NbCu₂Al [No. 194] was studied in HSE03, where its density of states within about 0.2 eV of the Fermi level equals 0.231 states/eV per atom.
LiTlBr₂Cl₂ [No. 8] was studied in r2SCAN+D3(BJ), where its mean electron effective mass equals 0.42 m_e.